At the Boltzmann equation in the hybrid HSE06, with Hg's mass set to 114.8 level, HgInPSe (R3m) (temperature: 300, mass of: Hg, mass: 114.8) shows a direction-averaged lattice thermal conductivity κ_lat at 300 K from the HSE06 phonon BTE with one element's atomic mass altered of 3.65 W/m·K, a lattice thermal conductivity along the most conductive direction at 300 K from the Boltzmann transport equation (HSE06, atomic mass of one element changed) of 4.00 W/m·K, a lowest directional κL at 300 K from the HSE06 phonon Boltzmann transport equation with one element's mass modified of 2.95 W/m·K, a phonon thermal conductivity anisotropy (highest/lowest direction) at 300 K from the Boltzmann equation in HSE06, with mass substitution on one element of 1.36, an isotopically pure κ_lat at 300 K (orientational average, phonon BTE, HSE06, mass substitution on one element) of 3.66 W/m·K and an average fractional linewidth Γ/ω at T = 300 K from the HSE06 phonon BTE with a fictitious mass for one atomic species of 3.28 %. According to Boltzmann equation in the hybrid HSE06, with Na's mass set to 6.9, ilmenite-type NaNbO3 (R-3) (temperature: 300, mass of: Na, mass: 6.9) has a direction-averaged lattice thermal conductivity κ_lat at 300 K from the HSE06 phonon BTE with one element's atomic mass altered of 5.56 W/m·K, a lattice thermal conductivity along the most conductive direction at 300 K from the Boltzmann transport equation (HSE06, atomic mass of one element changed) of 6.98 W/m·K, a lowest directional κL at 300 K from the HSE06 phonon Boltzmann transport equation with one element's mass modified of 2.74 W/m·K, a phonon thermal conductivity anisotropy (highest/lowest direction) at 300 K from the Boltzmann equation in HSE06, with mass substitution on one element of 2.55, an isotopically pure κ_lat at 300 K (orientational average, phonon BTE, HSE06, mass substitution on one element) of 5.57 W/m·K and an average fractional linewidth Γ/ω at T = 300 K from the HSE06 phonon BTE with a fictitious mass for one atomic species of 2.75 %. At the Boltzmann equation in the hybrid HSE06, with Hg's mass set to 24.3 level, Mg3HgTe4 (P-43m) (temperature: 300, mass of: Hg, mass: 24.3) shows a direction-averaged lattice thermal conductivity κ_lat at 300 K from the HSE06 phonon BTE with one element's atomic mass altered of 8.66 W/m·K, a lattice thermal conductivity along the most conductive direction at 300 K from the Boltzmann transport equation (HSE06, atomic mass of one element changed) of 8.66 W/m·K, a lowest directional κL at 300 K from the HSE06 phonon Boltzmann transport equation with one element's mass modified of 8.66 W/m·K, a phonon thermal conductivity anisotropy (highest/lowest direction) at 300 K from the Boltzmann equation in HSE06, with mass substitution on one element of 1.00, an isotopically pure κ_lat at 300 K (orientational average, phonon BTE, HSE06, mass substitution on one element) of 8.85 W/m·K and an average fractional linewidth Γ/ω at T = 300 K from the HSE06 phonon BTE with a fictitious mass for one atomic species of 2.20 %. According to Boltzmann equation in the hybrid HSE06, with Sr's mass set to 40.1, Sr2Sb2O7 weberite (temperature: 300, mass of: Sr, mass: 40.1) has a direction-averaged lattice thermal conductivity κ_lat at 300 K from the HSE06 phonon BTE with one element's atomic mass altered of 5.29 W/m·K, a lattice thermal conductivity along the most conductive direction at 300 K from the Boltzmann transport equation (HSE06, atomic mass of one element changed) of 5.95 W/m·K, a lowest directional κL at 300 K from the HSE06 phonon Boltzmann transport equation with one element's mass modified of 4.55 W/m·K, a phonon thermal conductivity anisotropy (highest/lowest direction) at 300 K from the Boltzmann equation in HSE06, with mass substitution on one element of 1.31, an isotopically pure κ_lat at 300 K (orientational average, phonon BTE, HSE06, mass substitution on one element) of 5.30 W/m·K and an average fractional linewidth Γ/ω at T = 300 K from the HSE06 phonon BTE with a fictitious mass for one atomic species of 2.19 %.